rev-vdW-DF2 run on 2H graphite (C), (0001) in-plane biaxial strain of +1% finished: lowest optical phonon at the zone centre (negative if imaginary) = 45.31 cm⁻¹
MACE-MPA-0 (machine-learned potential) run on Ag2PdSn (F-43m) finished: lowest optical phonon at the zone centre (negative if imaginary) = 92.36 cm⁻¹